Computed values

Crystal; Symmetry; System; Functional; Remark; Surface energy [J/m²]
Au1 Hf1 Pd2; P4/mmm; (110) facet, 4.8 Å slab; HSE12s; doubtful: it includes the strain energy of another functional's geometry; 1.33
Ta2WO6; P42/mnm; (001) surface, 8.5 Å film; PET-OMat-S (machine-learned potential); -; 1.62
As3 In5 P2; I-4m2; (100) facet, 8.5 Å slab; r2SCAN+D4; -; 0.71
Ba2 Ga1 Se1; Cmcm; (100) facet, 9.4 Å slab; PET-OMAD-S (machine-learned potential); -; 0.53
N1 Ni2 Ti6; C2/m; (100) facet, 15.1 Å slab; DFT-r2SCAN; -; 2.58
Ba1 Pb3; R-3m; (0001) facet, 14.3 Å slab; rev-vdW-DF2; doubtful: it includes the strain energy of another functional's geometry; 0.49
C1 N2 O3 Ti6; C2/m; (100) facet, 12.8 Å slab; r2SCAN+D3(BJ)-ATM; -; 1.76
Co1 Ni4 Pt4; I4/mmm; (100) facet, 7.9 Å slab; DFT-PBEsol; -; 2.50
PbFCl-type BaFI; -; (100) facet, 4.6 Å slab; PBEsol+D3; -; 0.40
P1 S4 Sc5; Immm; (001) facet, 9.1 Å slab; MACE-MPA-0 (machine-learned potential); -; 0.96
Ag1 Hf1 Zr1; P4/mmm; (110) facet, 4.5 Å slab; MS0; doubtful: it includes the strain energy of another functional's geometry; 1.77
Cs1 K1 S1; P4/nmm; (100) facet, 15.1 Å slab; DFT-r2SCAN; -; 0.26